1. rutile germanium dioxide, (100) surface plane, film thickness 6.6 Å: rigid-ion Morse (force field) surface energy 2.1 J/m2
2. WSn2 (P6222, No. 180), (0001) surface plane, film thickness 12.5 Å: GGA-PBE surface energy 0.8 J/m2
3. MgSnAs2 (R3m, No. 160), (11-20) surface plane, film thickness 6.5 Å: RPBE surface energy 0.5 J/m2
4. tetragonal hafnium oxide, (100) surface plane, film thickness 7.1 Å: GGA-PBEsol surface energy 1.2 J/m2
5. rubidium bromide (Pm-3m, No. 221), (110) surface plane, film thickness 22.4 Å: PBE+D3(BJ) (remark: doubtful: it includes the strain energy of another functional's geometry) surface energy 0.3 J/m2
6. Ag2TaNbO6 (R-3), (11-20) surface, 8.2 Å film: DFT-LDA (remark: doubtful: it includes the strain energy of another functional's geometry) surface energy 1.4 J/m2
7. NiAs-type SnCu (P63/mmc, No. 194), (10-10) surface plane, film thickness 7.1 Å: PBE+D3(BJ) (remark: doubtful: it includes the strain energy of another functional's geometry) surface energy 1.4 J/m2
8. rammelsbergite (NiAs2) (Pnnm), (100) surface, 9.3 Å film: GGA-PBEsol (remark: doubtful: it includes the strain energy of another functional's geometry) surface energy 1.5 J/m2
9. Hf2CH (R-3m, No. 166), (11-20) surface plane, film thickness 4.9 Å: SevenNet-l3i5 (machine-learned potential) surface energy 1.8 J/m2
10. MoNi4 (I4/m), (110) surface, 12.2 Å film: DFT-LDA surface energy 3.4 J/m2
11. B3Sb2As (Imm2), (100) surface, 5.4 Å film: optB86b-vdW (remark: doubtful: it includes the strain energy of another functional's geometry) surface energy 1.4 J/m2
12. Ta3Ti (Cmmm, No. 65), (010) surface plane, film thickness 9.3 Å: PET-MAD-S 1.6 (machine-learned potential) surface energy 2.4 J/m2
13. InAlPAs (R3m, No. 160), (11-20) surface plane, film thickness 12.4 Å: r²SCAN (remark: doubtful: it includes the strain energy of another functional's geometry) surface energy 0.7 J/m2
14. GeSiCSn (R3m, No. 160), (11-20) surface plane, film thickness 9.4 Å: PET-MAD-S 1.6 (machine-learned potential) surface energy 1.2 J/m2
15. NaCl-type tin selenide, (110) surface plane, film thickness 10.6 Å: r²SCAN (remark: doubtful: it includes the strain energy of another functional's geometry) surface energy 0.4 J/m2
16. W3Mo2 (Fmmm, No. 69), (010) surface plane, film thickness 4.4 Å: PET-OMat-S (machine-learned potential) surface energy 2.9 J/m2
17. TaWMo (Fmm2), (100) surface, 6.3 Å film: DFT-LDA surface energy 4.0 J/m2
18. AgCuAs2S2 (Pmn21), (100) surface, 5.8 Å film: DFT-LDA (remark: doubtful: it includes the strain energy of another functional's geometry) surface energy 0.5 J/m2
19. CuPt-type InGaAs2, (11-20) surface plane, film thickness 8.3 Å: PET-OMat-S (machine-learned potential) surface energy 0.4 J/m2
20. corundum-type gallium oxide, (0001) surface plane, film thickness 9.0 Å: GGA-PBE (remark: doubtful: it includes the strain energy of another functional's geometry) surface energy 1.0 J/m2
21. VCoSi (F-43m), (110) surface, 11.5 Å film: GGA-PBEsol (remark: doubtful: it includes the strain energy of another functional's geometry) surface energy 3.0 J/m2
22. bunsenite (nickel oxide), (001) surface plane, film thickness 6.3 Å: RPBE (remark: not the ground state; doubtful: it includes the strain energy of another functional's geometry) surface energy 0.6 J/m2
23. clausthalite (lead selenide), (110) surface plane, film thickness 11.0 Å: GGA-PBE surface energy 0.4 J/m2
24. Heusler TiCo2Sn (Fm-3m), (110) surface, 8.5 Å film: PET-OMat-S (machine-learned potential) surface energy 1.5 J/m2
25. titanium dioxide-II (Pbcn, No. 60), (001) surface plane, film thickness 9.8 Å: PET-OMat-S+D3(BJ) (machine-learned potential) surface energy 1.4 J/m2; vs measured: TiO2 (rutile, P42/mnm): mean surface energy = 2.2 J/m² (surface enthalpy)
26. CsVBr3 (P63/mmc, No. 194), (11-20) surface plane, film thickness 11.2 Å: GGA-PBEsol (remark: not the ground state) surface energy 0.1 J/m2
27. Heusler LiPd2Ga (Fm-3m, No. 225), (110) surface plane, film thickness 4.2 Å: GGA-PBEsol surface energy 1.2 J/m2
28. TaTe4 (P4/mcc), (110) surface, 18.8 Å film: GGA-PBEsol (remark: doubtful: it includes the strain energy of another functional's geometry) surface energy 0.3 J/m2
29. CsCl-type MnV, (110) surface plane, film thickness 8.0 Å: PET-OMat-S (machine-learned potential) surface energy 2.9 J/m2
30. CdHgSSe (R3m, No. 160), (11-20) surface plane, film thickness 4.3 Å: PBE+D3 surface energy 0.3 J/m2
31. ZrV2CN2 (P3m1, No. 156), (11-20) surface plane, film thickness 4.5 Å: r²SCAN surface energy 2.5 J/m2
32. ThRhGa (P-62m), (10-10) surface, 18.4 Å film: GGA-PBEsol surface energy 1.6 J/m2